Task: estimate the r2SCAN molecular dynamics result for the recoil ejection of Hf from the surface of reconstructed clean monoclinic HfO<sub>2</sub>(001) after O → 2 F replacement at a density of 0.9 per nm² (kick along the outward normal to the Hf atom, which has 5 Hf-O and 1 Hf-F bonds to the surface and lies 1.20 Å below the highest atom, 1.06 nm² cell at 0 K) (remark: not checked against measurements; may be off, as the trajectory didn't conserve energy well; from the kinematics of one elastic head-on hit from behind, so not a sputtering threshold).
Answer: minimum He ion energy needed to transfer the threshold recoil energy 204 eV, minimum Ne ion energy needed to transfer the threshold recoil energy 47.8 eV, minimum Ar ion energy needed to transfer the threshold recoil energy 29.2 eV, minimum Kr ion energy needed to transfer the threshold recoil energy 20.1 eV, minimum Xe ion energy needed to transfer the threshold recoil energy 17.9 eV and threshold electron energy for knock-on ejection 798 keV